Computed values

## a free-standing (101) film of 4 cation layers cut from anatase (I41/amd) TiO2, 2×1 cell, with 1 × (3 O replaced by 2 N) on each face per 39 Å² cell
LDA on r2SCAN+rVV10 geometries results
remark: not checked against measurements
surface formation energy (mean of both faces, relative to the crystal and free NH3 and H2O at 0 K): 2.85 J/m2
E_sub per 2 N replacing 3 O (bare film reference, NH3 source, H2O by-product, negative if favorable): 4.992 eV
magnitude of the vacuum potential step across the slab: 0.00 eV

## M-phase (P21/c) Hf0.5Zr0.5O2 (110) film with 8 layers of metal ions and vacuum on both sides, Hf/Zr in alternate layers, double-sided adsorption, 1 HF per side, cell area 38 Å²
one-shot HSE06 on r2SCAN+rVV10 orbitals and geometries results
remark: not checked against measurements
surface formation energy (mean of both faces, relative to the crystal and free HF at 0 K): 0.45 J/m2
E_form from bulk monoclinic P21/c and free molecular HF at 0 K: 135.0 meV per cation
bulk energy difference ΔE, parent phase minus monoclinic (P21/c) phase: 0.1 meV per cation
reaction energy per HF taken up by the bare film (negative if exothermic): -2.362 eV

## a free-standing (001) film of 6 cation layers cut from tetragonal (P42/nmc) HfO2, indexed on a 3.6 × 3.6 × 5.2 Å cell, with 1 × (O replaced by 2 Cl) on each face per 25 Å² cell
HSE06 on r2SCAN+rVV10 geometries results
remark: not checked against measurements; it may have no barrier to the lower form; only metastable
surface formation energy (mean of both faces, relative to the crystal and free HCl and H2O at 0 K): 1.36 J/m2
energy measured from bulk monoclinic (P21/c) and reservoirs of free HCl and H2O at 0 K: 514.3 meV per cation
magnitude of the vacuum potential step across the slab: 0.00 eV